Calculated properties

* a-GaZnO (Ga:Zn = 1:1), O atom (of those within 4 Å) whose 1s level changes most at an O vacancy (charge 0): HSE06 on r2SCAN geometries (remark: such values missed their lab check; a learned potential made the glass; some sites include a lasting rearrangement of the glass) 32-site mean of the magnitude of C_Q = eQV_zz/h for O-17 4.37 MHz, minimum magnitude of the ¹⁷O quadrupolar coupling constant C_Q over 32 sites 1.39 MHz, 32-site maximum of the magnitude of C_Q = eQV_zz/h for O-17 6.54 MHz, site-to-site variation in the absolute ¹⁷O quadrupole coupling constant C_Q (1σ, 32 sites) 1.50 MHz, average magnitude of C_Q = e²qQ/h for ¹⁷O over the 10 sites with a bonding environment of 2 Ga and 1 Zn 5.24 MHz, average magnitude of C_Q = e²qQ/h for ¹⁷O over the 6 sites with a bonding environment of 2 Ga and 2 Zn 2.40 MHz
* a-InGaO (In:Ga = 2:1), hydroxyl's O at interstitial H (charge +1): HSE06 on r2SCAN geometries (remark: such values missed their lab check; a learned potential made the glass; some sites include a lasting rearrangement of the glass) ¹⁷O NQCC magnitude abs(C_Q), averaged over the 11 sites where it is bonded to 3 In 4.43 MHz, average magnitude of C_Q = e²qQ/h for ¹⁷O over the 3 sites with a bonding environment of 1 In and 1 Ga 6.24 MHz, average magnitude of C_Q = e²qQ/h for ¹⁷O over the 7 sites with a bonding environment of 1 In and 2 Ga 4.53 MHz